First-principles data

- LaCoAl6 in P4/mmm, Ga substituting for Al (5-fold site), 1 in 24: HSE (remark: doubtful: it includes the strain energy of another functional's geometry) energy of substitution -0.50 eV
- Zr4GaC2P in P-6m2, Sn substituting for Ga, 1 in 4: r²SCAN energy of substitution -0.44 eV
- Si2CN4 in Pc, Mg substituting for Si, 1 in 8: SCAN (remark: doubtful: it includes the strain energy of another functional's geometry) energy of substitution 4.36 eV
- WVN₂ in P3m1, Mn_V defect (site 3 of 3), 1 out of 12: r²SCAN energy of substitution 1.70 eV
- Ni₂Si₃ in P6₃/mmc, Al_Ni defect, 1 out of 12: HSE energy of substitution 1.84 eV
- Al₃Ru₂ in I4/mmm, Cr_Ru defect, 1 out of 10: PET-OMat-S (machine-learned potential) energy of substitution 1.45 eV
- ZnPd₁₄As in Amm2, Ag_Pd defect (site 1 of 7), 1 out of 28: r2SCAN+SOC (remark: doubtful: it includes the strain energy of another functional's geometry) energy of substitution -0.21 eV
- B₄N₃P in Amm2, Se_P defect, 1 out of 8: TPSS (remark: doubtful: it includes the strain energy of another functional's geometry) energy of substitution 3.46 eV
- Sr3SiO5 in P4/ncc, Rb substituting for Sr (6-fold site), 1 in 12: r2SCAN+D4 energy of substitution 4.71 eV
- CuPd₁₄Mn in P4/mmm, Pt_Pd defect (site 4 of 5), 1 out of 28: N12 (remark: doubtful: it includes the strain energy of another functional's geometry) energy of substitution -0.16 eV
- ordered In₀.₅Al₀.₅As in Amm2, Si_As defect (next to 1 As), 1 out of 18: GGA-PBEsol energy of substitution 0.24 eV
- Cd₇Se₃Te₄ in P1, Sb_Te defect (site 2 of 4), 1 out of 8: HSE (remark: doubtful: it includes the strain energy of another functional's geometry) energy of substitution 1.95 eV
- Cu₂Ti in P6/mmm, Zr_Ti defect, 1 out of 9: LDA (remark: doubtful: it includes the strain energy of another functional's geometry) energy of substitution 0.08 eV
- ordered Ba₀.₅Ca₀.₅S in P6₃/mmc, Pb_Ca defect, 1 out of 8: GGA-PBEsol energy of substitution 3.29 eV
- La2RuNi3Si4 in P-4m2, Fe substituting for Ru, 1 in 4: GGA-PBEsol energy of substitution 0.64 eV
- Al₂In₂BAs₅ in R3m, Pb_In defect (site 2 of 2), 1 out of 8: MACE-MPA-0 (machine-learned potential) energy of substitution 0.97 eV
- diniobium carbide in P-3m1, Pb_Nb defect, 1 out of 18: r2SCAN+SOC energy of substitution 3.86 eV
- Ir₃MnLa₂Si₄ in C222, As_Si defect (site 3 of 3), 1 out of 12: GGA-PBEsol energy of substitution 0.04 eV
- V₃Zr₃C in Fd-3m, N_C defect, 1 out of 4: GGA-PBEsol energy of substitution -2.51 eV
- GaHg₂AgTe₄ in I-42m, P_Te defect, 1 out of 16: r²SCAN energy of substitution 1.00 eV
- SC16 gallium arsenide, Ge_As defect, 1 out of 16: r²SCAN energy of substitution 1.08 eV
- barium magnesium fluoride in Cmcm, Au_Mg defect, 1 out of 4: GGA-PBEsol energy of substitution 8.89 eV
- Zr4InN3 in P63/mmc, P substituting for N (site 2 of 2), 1 in 18: SevenNet-0 (machine-learned potential) energy of substitution 1.54 eV
- scheelite-type yttrium orthovanadate, Gd_Y defect, 1 out of 4: GGA-PBEsol energy of substitution 0.19 eV